Simulation summary

formula & symmetry & system & measured & functional & computed bandgap energy [eV] \\
\hline
YGa$_{3}$Cu$_{4}$O$_{8}$ & C2/m & - & - & HSE & 2.29 \\
α-quartz germanium(IV) oxide & P3$_{1}$21 & - & band gap 6.6 eV (hexagonal, quartz type) & GGA-PBEsol & 3.18 \\
CaMnF$_{6}$(010) slab & C2/m & 5.7 Å thin film & - & HSE & 5.01 \\
cementite (Fe3C) & Pnma & - & band gap 0 eV (a metal, no gap) & r²SCAN & 0.00 \\
Hf$_{3}$S$_{4}$Se$_{2}$ & P31m & - & - & HSE06+D3 & 1.62 \\
Ti7Nb3 & - & (100) film, about 13 Å thick (on the ordered crystal's own axes), with Zr for the outermost Ti & - & HSE & 0.00 \\
Y$_{2}$Sc$_{6}$Sb$_{3}$As$_{5}$ & Imm2 & - & - & r²SCAN & 0.00 \\
RhBi4 & P4/nbm & (110) surface, 13.3 Å film & bulk RhBi4 (hexagonal): band gap 0 eV (a metal, no gap) & HSE12s & 0.00 \\
MgHg$_{2}$Te$_{3}$(100) slab & Cmc2$_{1}$ & 6.9 Å thin film & - & HSE & 2.43 \\
In$_{5}$AlP$_{4}$Sb$_{2}$ & Pm & - & - & SG4 & 0.00 \\
Sc$_{6}$Cu$_{4}$AlIn & I4/mmm & - & - & r²SCAN & 0.00 \\
TaW$_{2}$Mo$_{4}$(010) slab & Cm & 4.7 Å thin film & - & HSE & 0.00 \\
Ti$_{2}$FeIr$_{2}$PdZn$_{2}$ & P$\bar{4}$m2 & - & - & HSE & 0.00 \\
NaBaHgBi & F$\bar{4}$3m & - & - & GGA-PBEsol & 0.66 \\
Al$_{8}$P$_{5}$BiAs$_{2}$ & Pm & - & - & SCAN & 0.44 \\
Ir2I5Br & Cm & - & - & RS-DDH+SOC & 2.23 \\